DFT results

Q: What does DFT (r2SCAN) give for an In atom (with a share of the trapped electrons; neighbours O at 2.06, 2.15 and 2.16 Å; nearest metal In at 2.87 Å; 3.64 Å from the defect) at an O vacancy holding one H (charge -1; as H on metal; the missing O was bonded to 2 In and 1 Zn; nearest metals In at 2.0 Å, In at 2.1 Å, Zn at 2.4 Å, Ga at 2.8 Å and Ga at 2.9 Å) in InGaZnO4 in the amorphous state (remark: such values missed their lab check, which had only other elements; a learned potential made the glass; metals trap two of the electrons, and in HSE06 such forms are almost never as stable as charge +1)?
A: The quadrupole coupling constant C_Q of ¹¹⁵In is -286 MHz and the asymmetry ηQ of the quadrupole coupling tensor is 0.21.

Task: estimate the LAK on r²SCAN geometries result for an In atom (bonded to 5 O; 2.74 Å from the defect) at an O vacancy holding one H (charge +1; as H on metal; the missing O was bonded to 3 In; nearest metals In at 1.6 Å, In at 2.2 Å, In at 2.4 Å, In at 3.1 Å and In at 3.8 Å) in In2O3 in the amorphous state (remark: such values missed their lab check, which had only other elements; a learned potential made the glass; includes a lasting rearrangement of the glass).
Answer: quadrupole coupling constant C_Q of ¹¹⁵In -140 MHz

Task: estimate the DFT (r2SCAN) result for an In atom (neighbours O at 2.17, 2.20, 2.24, 2.26, 2.27 and 2.33 Å; nearest metal Ga at 2.94 Å; 1.98 Å from the defect) at an O vacancy (charge +2; the missing O was bonded to 4 In; nearest metals In at 2.0 Å, In at 2.2 Å, In at 2.3 Å, In at 3.0 Å and Ga at 3.2 Å) in amorphous In-Ga-O with In:Ga = 3:1 (remark: such values missed their lab check, which had only other elements; a learned potential made the glass; the sign means little, as η is near 1).
Answer: quadrupole coupling constant C_Q of ¹¹⁵In -92 MHz and asymmetry ηQ of the quadrupole coupling tensor 0.99

Q: What does HSE06 on r²SCAN geometries give for an In atom (bonded to 5 O; 3.51 Å from the defect) at an O vacancy holding one H (charge +1; as H on metal; the missing O was bonded to 2 In and 1 Zn; nearest metals In at 2.0 Å, Zn at 2.1 Å, In at 2.1 Å, Ga at 3.5 Å and In at 3.5 Å) in amorphous indium gallium zinc oxide with an atomic ratio of In:Ga:Zn = 4:2:3 (remark: such values missed their lab check, which had only other elements; a learned potential made the glass)?
A: The quadrupole coupling constant C_Q of ¹¹⁵In is 296 MHz.

Task: estimate the DFT (r2SCAN) result for an In atom (bonded to 6 O; 3.52 Å from the defect) at an O vacancy holding one H (charge -1; as H on metal; the missing O was bonded to 2 In and 2 Zn; nearest metals Zn at 1.6 Å, In at 1.9 Å, Zn at 2.3 Å, In at 2.8 Å and Zn at 3.5 Å) in amorphous indium gallium zinc oxide with an atomic ratio of In:Ga:Zn = 1:1:2 (remark: such values missed their lab check, which had only other elements; a learned potential made the glass; metals trap two of the electrons, and in HSE06 such forms are almost never as stable as charge +1; the sign means little, as η is near 1).
Answer: quadrupole coupling constant C_Q of ¹¹⁵In 172 MHz and asymmetry ηQ of the quadrupole coupling tensor 0.99

Q: What does HSE06 on r²SCAN geometries give for an In atom (bonded to 6 O at 2.19 to 2.27 Å) in amorphous In-Ga-Zn oxide (In:Ga:Zn = 2:1:1) (defect-free, quenched sample 3) (remark: such values missed their lab check, which had only other elements; a learned potential made the glass)?
A: The quadrupole coupling constant C_Q of ¹¹⁵In is -116 MHz.

Task: estimate the r²SCAN with semicore states result for an In atom (bonded to 5 O at 2.03 to 2.21 Å) in amorphous indium gallium zinc oxide with an atomic ratio of In:Ga:Zn = 2:2:1 (pristine structure from quench run 6) (remark: such values missed their lab check, which had only other elements; a learned potential made the glass).
Answer: quadrupole coupling constant C_Q of ¹¹⁵In 354 MHz

Task: estimate the HSE06 on r²SCAN geometries result for an In atom (bonded to 6 O; 2.70 Å from the defect) at interstitial H (charge +1; as a hydroxyl; nearest metals In at 2.7 Å, In at 2.7 Å, In at 2.9 Å, Ga at 2.9 Å and In at 3.0 Å) in amorphous In-Ga-O with In:Ga = 1:1 (remark: such values missed their lab check, which had only other elements; a learned potential made the glass).
Answer: quadrupole coupling constant C_Q of ¹¹⁵In 106 MHz

Q: What does HSE06 on r²SCAN geometries give for an In atom (bonded to 6 O; to 5 O without the defect; 3.50 Å from the defect) at interstitial H (charge -1; as H on metal; nearest metals In at 1.8 Å, Zn at 2.3 Å, Zn at 2.6 Å, Zn at 2.7 Å and In at 3.2 Å) in amorphous In-Zn-O with In:Zn = 1:1 (remark: such values missed their lab check, which had only other elements; a learned potential made the glass; usually not the lowest form at this charge)?
A: The quadrupole coupling constant C_Q of ¹¹⁵In is -319 MHz.

Task: estimate the HSE06 on r²SCAN geometries result for an In atom (bonded to 4 O; to 5 O without the defect; 2.62 Å from the defect) at an O vacancy holding two H (charge +2; as one H on metal and a hydroxyl; the missing O was bonded to 3 In and 1 Ga; nearest metals Ga at 1.7 Å, In at 2.3 Å, In at 2.6 Å, In at 2.9 Å and In at 3.3 Å) in amorphous indium gallium zinc oxide with an atomic ratio of In:Ga:Zn = 3:1:1 (remark: such values missed their lab check, which had only other elements; a learned potential made the glass).
Answer: quadrupole coupling constant C_Q of ¹¹⁵In 248 MHz

Task: estimate the LAK on r²SCAN geometries result for an In atom (bonded to 5 O and 1 H; to 6 O without the defect; 2.34 Å from the defect) at an O vacancy holding one H (charge +1; as H on metal; the missing O was bonded to 4 In; nearest metals In at 2.0 Å, In at 2.3 Å, In at 2.4 Å, In at 2.4 Å and In at 3.4 Å) in amorphous indium gallium zinc oxide with an atomic ratio of In:Ga:Zn = 3:1:2 (remark: such values missed their lab check, which had only other elements; a learned potential made the glass; the structure isn't a minimum in HSE06; includes a lasting rearrangement of the glass).
Answer: quadrupole coupling constant C_Q of ¹¹⁵In 149 MHz

Q: What does HSE06 on r²SCAN geometries give for an In atom (bonded to 5 O; 3.89 Å from the defect) at an O vacancy holding one H (charge +1; as H on metal; the missing O was bonded to 3 In and 1 Zn; nearest metals Zn at 1.9 Å, In at 2.1 Å, In at 2.2 Å, In at 2.4 Å and In at 3.6 Å) in amorphous indium gallium zinc oxide with an atomic ratio of In:Ga:Zn = 4:1:1 (remark: such values missed their lab check, which had only other elements; a learned potential made the glass)?
A: The quadrupole coupling constant C_Q of ¹¹⁵In is -177 MHz.